monoclinic strontium gallium germanide Sr₂Ga₂Ge (010) surface (space group C2/m, #12), t_film = 8.4 Å | HSE06 (remark: doubtful: it includes the strain energy of another functional's geometry) | surface energy: 0.7 J/m²
tetragonal strontium nickel phosphide SrNi₂P₂ (100) surface (space group I4/mmm, #139), t_film = 15.6 Å | r2SCAN | surface energy: 1.1 J/m²
ThCuPO (space group P4/nmm), (100) surface, 7.7 Å film | MACE-MPA-0 (machine-learned potential) | surface energy: 1.2 J/m²
orthorhombic Co-Ga compound CoGa₂ (001) surface (space group Cmcm, #63), t_film = 6.9 Å | r2SCAN | surface energy: 1.4 J/m²